First-principles data

Mo$_{2}$Ag$_{2}$CuAl$_{3}$ (P4mm, No. 99)
functional: HSE06
calculated band gap: 0.00 eV

Lu$_{2}$NbVCo$_{8}$ (P$\bar{4}$m2, No. 115), superlattice with 1/1 periodicity
functional: TASK
density of states within about 0.4 eV of the Fermi level: 1.138 states/eV per atom
spin polarisation near the Fermi level: -23.77 %
largest spin moment on one atom: 2.220 μB

ScTiAu2 (Pmm2), 1 + 1 superlattice
functional: AM05
density of states within about 0.4 eV of the Fermi level: 1.113 states/eV per atom
spin polarisation near the Fermi level: 4.41 %
largest spin moment on one atom: 0.160 μB

Ag$_{2}$SnAsSe$_{4}$ (P1, No. 1)
functional: MS1
density of states within about 0.4 eV of the Fermi level: 0.374 states/eV per atom

CeAuSi (P63mc)
functional: MACE-MPA-0 (machine-learned potential)
shear modulus (Hill average): 41.08 GPa
Young's modulus (Hill average): 103.8 GPa
elastic constant C11: 154.0 GPa
elastic constant C12: 53.93 GPa
elastic constant C13: 47.91 GPa
elastic constant C33: 83.66 GPa

TiNbBi (P4/nmm, No. 129)
functional: HSE06
remark: doubtful: the average over energy may be far from the value at the Fermi level itself, and can even change the other way
density of states within about 0.4 eV of the Fermi level: 0.420 states/eV per atom

KCuC$_{2}$ (P4/mmm, No. 123)
functional: r2SCAN
hole mass (harmonic mean over directions): 1.026 m_e

Li$_{2}$TaNbFe$_{2}$Sn$_{2}$ (Pmn2$_{1}$, No. 31), superlattice with 2/2 periodicity
functional: r2SCAN
remark: doubtful
hole mass (harmonic mean over directions): 0.856 m_e

HfTiW$_{4}$N$_{2}$ (P4mm, No. 99), superlattice with 1/1 periodicity
functional: MACE-MPA-0 (machine-learned potential)
energy of formation: -0.75 eV per atom

CaAsH (R3m, No. 160)
functional: MACE-MPA-0 (machine-learned potential)
energy of formation: -0.69 eV per atom

LuIrAl$_{2}$ (Cmcm, No. 63)
functional: MACE-MPA-0 (machine-learned potential)
shear modulus (Hill average): 43.62 GPa
Young's modulus (Hill average): 115.6 GPa
highest zone-centre vibration of the computed cell: 328.1 cm⁻¹
Poisson's ratio (Hill average): 0.326
longitudinal speed of sound in a polycrystal: 4.195 km/s
transverse speed of sound in a polycrystal: 2.133 km/s

HfZrTiRuN$_{4}$ (P2/m, No. 10), superlattice with 1/1 periodicity
functional: SCAN
density of states within about 0.4 eV of the Fermi level: 0.547 states/eV per atom